Calculated properties

r2SCAN meta-GGA run on Ir2Ni [Pnma] finished: formation energy = 0.06 eV/atom